DFT results

monoclinic HgPbGe₄Se₄Te₂ (Cm); hybrid DFT (HSE06) (remark: doubtful: it includes the strain energy of another functional's geometry); energy relative to the composition-weighted average of PbGe₂Se₂Te and HgGe₂Se₂Te in their P3m1 forms: 7.937 meV atom⁻¹